DFT results

| formula | space group | theory | remark | result |
|---|---|---|---|---|
| Nb₃Fe₈Al | P3m1 | DFT-r2SCAN | the magnetic order is undecided | max. atomic moment 2.53 Bohr magnetons; μ0M 1.174 T; magnitude of the spin polarization at the Fermi level 29 %; energetic preference for ferromagnetism over the lowest-lying alternative ordering 2 meV per magnetic atom |
| Cu(111) on Ag₃PS₄(100), coincidence cell 2 | - | r²SCAN+rVV10 | - | shortest film–substrate distance 2.26 Å; interfacial dipole -0.0945 eV |
| melilite-type Ba₂MgGe₂O₇ | - | DFT-r2SCAN | - | density 4.72 g/cm³; energy relative to competing phases -17 meV atom⁻¹; cohesion energy 5.39 eV/atom |
| Ta₂AlC(0001)/cubic SrZrO₃(110) interface | - | r²SCAN+rVV10 with HSE06 band edges | this method failed a lab check: a barrier's change between two metals on one substrate | electron barrier height 0.404 eV; hole barrier height 4.44 eV |
| Ir₄Si₅(001) on LaSb₅O₁₂(101̄1) | - | r²SCAN+rVV10 | - | shortest film–substrate distance 1.63 Å; interfacial dipole -0.0790 eV |
| PdTe₂(0001)/BaAgSb(0001) interface | - | r²SCAN+rVV10 with HSE06 band edges | this method failed a lab check: a barrier's change between two metals on one substrate | electron barrier height 0.848 eV; hole barrier height -0.493 eV |
| MoₓW₁₋ₓS₂ (x = 0.75)/MoS₂ van der Waals heterostructure | - | r²SCAN+rVV10 with HSE06 band edges | - | barrier height for electrons going from MoS₂ to Mo₀.₇₅W₀.₂₅S₂ 0.0828 eV |
| CoPt(100) on InGaSb₂(100) [zincblende (110)] | - | r²SCAN+rVV10 | - | shortest film–substrate distance 2.49 Å; interfacial dipole 0.339 eV |